With r2SCAN+U, we obtain for MnCrNbO$_{6}$ in P4$_{2}$nm a theoretical density of 5.29 g/cm3 and an energy above the convex hull of competing phases of 10 meV/atom.

With r2SCAN, we obtain for the (111) surface of ScMnPd2 in P4/mmm a specific surface energy of 1.5 J/m^2.

Calculations on Al3Te5 in P21 (gap: G0W0, wavelength: 248, period: 100, width: 30, height: 150) with r2SCAN with the gap of G0W0@r2SCAN, with independent particles yield a n (film, λ = 248 nm) of 3.24 and a film extinction coefficient at 248 nm of 1.73.

Calculations on ZnGa$_{2}$GeN$_{4}$ in I$\bar{4}$2m (temperature: 300) with Boltzmann equation in PET-MAD, on a structure that the potential relaxed and DFT didn't yield a coherence (tunnelling) conductivity normalised to total κ$_{L}$ at 300 K (BTE, MLIP force constants) of 0.32 %, a four-phonon scattering fraction for heat-carrying phonons at 300 K (BTE, MLIP) of 3.7 %, a phonon mean free path at 50% cumulative lattice thermal conductivity at 300 K (BTE, machine-learning potential) of 333.7 nm, an aa component of the lattice thermal conductivity tensor at 300 K (phonon Boltzmann equation, ML interatomic potential) of 89.89 W m-1 K-1, a BTE-calculated LTC along the b axis at 300 K using a machine-learning force field (MLFF) of 89.89 W m-1 K-1 and a κ$_{L}$ along c at 300 K (MLIP-BTE) of 91.82 W m-1 K-1.

Calculations on zinc-blende gallium nitride (temperature: 300) with r2SCAN yield a lattice thermal conductivity along the c axis at 300 K (BTE, r2SCAN) of 224.11 W m-1 K-1 and a r2SCAN isotope effect P = (κ$_{pure}$ − κ$_{nat}$)/κ$_{nat}$ on the lattice thermal conductivity at 300 K of 44.0 %. Experimentally, GaN (wurtzite, P63mc) has a thermal conductivity of 225 W/(m K) (along c, low defect density, natural isotopes).

Calculations on BeO in F-43m with r2SCAN, from the elastic constants yield a longitudinal elastic wave velocity of the polycrystalline aggregate of 12.03 km/s, a polycrystalline transverse sound velocity of 7.35 km/s and a Θ$_{D}$ (elastic) of 1254 K. As measured, BeO (P63mc) has a longitudinal speed of sound of 11910 m/s (porosity 0.006), a transverse speed of sound of 7.03 km/s (ceramic, Thermalox grade, sample density 2.84 g/cm3) and a Debye temperature of 1173 K.

Calculations on B3 zinc oxide (temperature: 300, grain: 20) with HSE06 yield a c-axis lattice thermal conductivity at 300 K from the Boltzmann transport equation with HSE06 of 59.90 W m-1 K-1. In the lab, ZnO (P63mc) shows a thermal conductivity of 54 W/(m K) (single crystal, along c, 300 K).

Calculations on CrMoO$_{6}$ in P2$_{1}$/c with r2SCAN yield an ε$_{inf}$ of 3.97, a min ω$_{opt}$(Γ) of 25 cm-1, a wavenumber of the highest vibrational mode at the Brillouin zone center with TO–LO splitting of 1104 cm-1 and a mean polar phonon frequency of 175 cm-1.

Calculations on BeAl$_{2}$SiN$_{4}$ in I$\bar{4}$2m with r2SCAN yield an aa component of the lattice thermal conductivity tensor at 300 K (BTE with r2SCAN force constants) of 102.01 W m-1 K-1, a κ$_{lat}$,b (300 K, BTE, r2SCAN) of 102.01 W m-1 K-1, a lattice thermal conductivity along the c axis at 300 K (BTE, r2SCAN) of 118.49 W m-1 K-1, a phonon MFP at 50% of cumulative κ$_{L}$ at 300 K from the Boltzmann transport equation with r2SCAN of 127.1 nm, a direction-averaged phonon thermal conductivity of the isotopically pure crystal at 300 K from the Boltzmann transport equation with r2SCAN of 108.63 W m-1 K-1 and a Γ$_{4ph}$/Γ$_{total}$ of heat-carrying phonons at 300 K (r2SCAN, BTE) of 2.4 %.

Calculations on Y$_{2}$BiTe$_{4}$ in Imma with r2SCAN+rVV10 yield a bulk modulus B of 41 GPa.

With HSE06, we obtain for PbSn$_{2}$GeTe$_{4}$ in R3m a calculated minimum direct band gap of 0.69 eV.

With r2SCAN, we obtain for hexagonal YGaO$_{3}$ in P6$_{3}$cm an aa component of the lattice thermal conductivity tensor at 300 K (BTE with r2SCAN force constants) of 9.55 W m-1 K-1, a κ$_{lat}$,b (300 K, BTE, r2SCAN) of 9.55 W m-1 K-1, a lattice thermal conductivity along the c axis at 300 K (BTE, r2SCAN) of 14.72 W m-1 K-1, a phonon MFP at 50% of cumulative κ$_{L}$ at 300 K from the Boltzmann transport equation with r2SCAN of 103.7 nm, a direction-averaged phonon thermal conductivity of the isotopically pure crystal at 300 K from the Boltzmann transport equation with r2SCAN of 11.38 W m-1 K-1 and a Γ$_{4ph}$/Γ$_{total}$ of heat-carrying phonons at 300 K (r2SCAN, BTE) of 3.4 %.

Calculations on BaSrCu$_{2}$As$_{2}$ in P$\bar{3}$m1 with r2SCAN yield a formation energy of -0.9 eV/atom.

Calculations on MgTiCl6 in P-31m with r2SCAN+U+rVV10 yield a bulk modulus B of 15 GPa.

With Boltzmann transport at a constant relaxation time (r2SCAN's bands fitted to HSE06's, with spin-orbit coupling), we obtain for BiSbSe$_{3}$S in Cm (temperature: 600, bands: hse06, doping: 19) a p-type Seebeck coefficient S (10¹⁹ cm⁻³, 600 K, CRTA) of 391 μV/K, a transport effective mass at a hole density of 10¹⁹ cm⁻³ and 600 K of 0.46 mₑ, a Fermi surface complexity factor at a hole concentration of 10¹⁹ cm⁻³ and 600 K of 3.4, a p-type PF_max (600 K, τ = 10 fs) of 36.4 μW/(cm K²), a doping-optimized p-type power factor along the most favorable axis at 600 K for a 10 fs scattering time of 52.3 μW/(cm K²) and a p-type power factor anisotropy at 600 K (best-axis peak over worst-axis value at the same doping) of 4.7.

Calculations on CdZnSi2P4 in I-4 (temperature: 300) with Boltzmann equation in PET-MAD, on a structure that the potential relaxed and DFT didn't yield a coherence (tunnelling) conductivity normalised to total κ$_{L}$ at 300 K (BTE, MLIP force constants) of 0.78 %, a four-phonon scattering fraction for heat-carrying phonons at 300 K (BTE, MLIP) of 7.7 %, a phonon mean free path at 50% cumulative lattice thermal conductivity at 300 K (BTE, machine-learning potential) of 283.6 nm, an aa component of the lattice thermal conductivity tensor at 300 K (phonon Boltzmann equation, ML interatomic potential) of 13.18 W m-1 K-1, a BTE-calculated LTC along the b axis at 300 K using a machine-learning force field (MLFF) of 13.18 W m-1 K-1 and a κ$_{L}$ along c at 300 K (MLIP-BTE) of 12.07 W m-1 K-1.